Calculated properties

SrTiO$_3$ (STO) in R3c, no. 161; SCAN0; calculated smallest direct gap: 4.635 eV [lab value: SrTiO3 (cubic perovskite): smallest direct gap = 3.75 eV (Γ-Γ)]
ScTi$_5$W$_2$Zn$_4$ in I4/mmm, no. 139; GGA-PBEsol; volume: 15.7 Å³/atom
NaLuSb$_2$O$_6$ in R3, no. 146; r²SCAN; electron effective mass: 0.48 m_e
B$_4$PAsSb$_2$ in R3m, no. 160, -0.5% uniaxial strain along [11-20]; HSE; volume: 15.1 Å³/atom